DFT results

## H2Ge(NMe2)2 at 130 °C
B3LYP-D3(BJ) energies with OrbMol vibrations in transition-state theory and a hole-coating simulation results
log₁₀ θ (slower surface): -7.47